aqueous Si–Si hydrolysis of the silicon model cluster SiH2(SiH3)–SiH3, 3 additional explicit water molecules, pure water, direct pathway without an adduct
functional: DLPNO-CCSD(T)/CBS//B3LYP-D4 plus ωB97M-V/SMD solvation
remark: this method missed its lab check
effective activation Gibbs energy at 25 °C (maximum rise above the lowest preceding minimum, reactants included): 151.0 kJ/mol
log10 k (Eyring, per bond, k in s⁻¹, 25 °C, pure water): -13.7

the aqueous cleavage of the Si-O bond of Si(OH)3-OH by water (helped by H3PO4), 3 further explicit waters, etchant at 1 mol/L, an alternative to the lowest path found, associative path
functional: ωB97M-V/SMD//B3LYP-D4
remark: this method missed its lab check
effective activation Gibbs energy at 25 °C (maximum rise above the lowest preceding minimum, reactants included): 78.7 kJ/mol

aqueous-phase reaction of HF2⁻ with SiH2(OH)-SiF3 (Si cluster model) that breaks the Si-Si bond, explicit solvation by 3 further H2O, 1 mol dm⁻³ etchant, associative mechanism as an alternative to the lowest route found
functional: ωB97M-V/SMD//B3LYP-D4
remark: this method missed its lab check
effective activation Gibbs energy at 25 °C (maximum rise above the lowest preceding minimum, reactants included): 26.7 kJ/mol

aqueous reaction Si(OH)3-NHSiH3 + F⁻ (Si–N cleavage, SiN_x cluster model), 1 further explicit water, etchant at 1 mol/L, associative path
functional: DLPNO-CCSD(T)/CBS//B3LYP-D4 plus ωB97M-V/SMD solvation
remark: this method missed its lab check; with so few waters the separated reactants lie too high, so the etchant seems too reactive; ωB97M-V's Si-N barriers are far below those from measured etch rates
effective activation Gibbs energy at 25 °C (maximum rise above the lowest preceding minimum, reactants included): 49.4 kJ/mol
decadic logarithm of the Eyring–Polanyi rate per bond in s⁻¹ at 25 °C with etchant at 1 mol dm⁻³: 4.1

aqueous reaction Si(OH)3-N(SiH3)2 + F⁻ (Si–N cleavage, SiN_x cluster model), explicit solvation by 3 further H2O, 1 mol dm⁻³ etchant, associative mechanism as an alternative to the lowest route found
functional: ωB97M-V/C-PCM//B3LYP-D4
remark: this method missed its lab check; ωB97M-V's Si-N barriers are far below those from measured etch rates
effective activation Gibbs energy at 25 °C (maximum rise above the lowest preceding minimum, reactants included): 75.1 kJ/mol

the aqueous cleavage of the Si-O bond of Si(OSiH3)3-OH (a cluster model of SiO2) by HF with HCl, 3 further explicit waters, etchant at 1 mol/L, its parts already together, an alternative to the lowest path found, associative path
functional: ωB97M-V/SMD//B3LYP-D4
remark: this method missed its lab check
effective activation Gibbs energy at 25 °C (maximum rise above the lowest preceding minimum, reactants included): 65.9 kJ/mol

wet-etch step in which aqueous F⁻ breaks the Si-Ge bond of the SiGe cluster model SiH2(OH)-Ge(GeH3)3, with 3 extra explicit water molecules and 1 M etchant, via an associative route
functional: ωB97M-V/C-PCM//B3LYP-D4
remark: this method missed its lab check; ωB97M-V's barriers for Ge and SiGe are far above those from measured etch rates
effective activation Gibbs energy at 25 °C (maximum rise above the lowest preceding minimum, reactants included): 37.7 kJ/mol
decadic logarithm of the Eyring–Polanyi rate per bond in s⁻¹ at 25 °C with etchant at 1 mol dm⁻³: 6.2

scission of the Si-N bond of Si(NH2)2F-NHSiH3 (a Si3N4 model cluster) by OH⁻ in aqueous solution, with 2 extra explicit water molecules and 1 M etchant, via an associative route
functional: ωB97M-V/SMD//B3LYP-D4
remark: this method missed its lab check; ωB97M-V's Si-N barriers are far below those from measured etch rates
effective activation Gibbs energy at 25 °C (maximum rise above the lowest preceding minimum, reactants included): 49.4 kJ/mol
decadic logarithm of the Eyring–Polanyi rate per bond in s⁻¹ at 25 °C with etchant at 1 mol dm⁻³: 4.1
log10 of the bimolecular Eyring rate constant per bond (L mol⁻¹ s⁻¹, 25 °C, dilute limit): 4.1